Computed values

## monoclinic PdNb$_{2}$S$_{6}$ (space group C2/m, #12), nanosheet, 1 monolayer
PBE+D3(BJ) results
WF: 5.5 eV

## rhombohedral Hf$_{3}$NbC$_{4}$ (space group R$\bar{3}$m, #166), neutral vacancy on the niobium sublattice, supercell of 32 atoms
r2SCAN results
mean radial displacement of the defect's first coordination shell (positive outward): 0.084 Å
greatest distance moved by any host atom: 0.088 Å

## trigonal InGaAlN$_{3}$ (space group P3m1, #156), mercury substitutional on aluminum (site 1 of 2), on 1 of 6 sublattice sites
r2SCAN results
calculated width of the largest electronic gap close to E$_{F}$: 1.353 eV
calculated E$_{gap}$ (HOMO-LUMO): 0.000 eV

## orthorhombic Na$_{3}$BaSr$_{2}$P$_{3}$ (space group Amm2, #38)
PBE results
hole conductivity effective mass (directional harmonic mean): 0.319 mₑ
mixing enthalpy with respect to P$\bar{6}$2m NaSrP and P$\bar{6}$2m NaBaP: 3.538 meV atom⁻¹

## tetragonal RuCuAl$_{4}$ (space group I422, #97), (100) surface, 12.0 Å thin film
LDA results
WF: 4.1 eV

## TiNbC (space group P3m1)
SevenNet-l3i5 (machine-learned potential) results
cell volume per atom: 14 Å3/atom

## trigonal Ga$_{2}$InSb$_{3}$ (space group P3m1, #156), (11$\bar{2}$0) surface, 6.6 Å thin film
PBEsol results
remark: doubtful: the gap is so narrow that the bands may be crossed or inverted
calculated minimum direct energy gap: 0.462 eV

## orthorhombic ZrTiSi$_{4}$ (space group F222, #22), neutral vacancy on the zirconium sublattice, supercell of 36 atoms
r2SCAN results
mean density of states in a window of roughly ±0.4 eV centred on E$_{F}$: 0.392 states/eV per atom

## trigonal GeSi$_{2}$C$_{2}$Sn (space group P3m1, #156), (11$\bar{2}$0) surface, 7.1 Å thin film
PBE+D3 results
surface formation energy: 1.0 J/m^2

## monoclinic ScIn$_{5}$Y$_{2}$N$_{8}$ (space group Pm, #6)
r2SCAN results
mixing enthalpy with respect to P21/m Sc$_{3}$YN$_{4}$ and P21/m In$_{3}$YN$_{4}$: 13.46 meV atom⁻¹

## MgZnO2 (space group P3m1), (11-20) surface, 9.8 Å film
PBE results
remark: doubtful: it includes the strain energy of another functional's geometry
surface formation energy: 1.3 J/m^2

## trigonal SiGe$_{5}$C$_{6}$ (space group P31m, #157), boron substitutional on carbon (site 2 of 3), on 1 of 18 sublattice sites
LDA results
calculated width of the largest electronic gap close to E$_{F}$: 2.108 eV
calculated E$_{gap}$ (HOMO-LUMO): 0.000 eV

## L12 Pt3Zn (space group Pm-3m), (111) surface, 8.9 Å film
r²SCAN+rVV10 results
remark: doubtful: it includes the strain energy of another functional's geometry
surface formation energy: 1.9 J/m^2

## MgCuSe2 (space group Pmn21)
LDA results
mean density of states in a window of roughly ±0.2 eV centred on E$_{F}$: 0.631 states/eV per atom

## Rh2O3(II)-type In$_{2}$O$_{3}$, (010) surface, 5.6 Å thin film
PBE results
calculated band-gap energy: 0.6 eV
measured: In2O3 (Ia-3): optical gap 3.75 eV (direct, undoped)

## rhombohedral Li$_{2}$BiNbO$_{6}$ (space group R$\bar{3}$, #148), tin substitutional on niobium, on 1 of 4 sublattice sites
PBEsol results
total spin moment per cell: 0.980 Bohr magnetons
maximum atom-resolved spin moment: 0.080 Bohr magnetons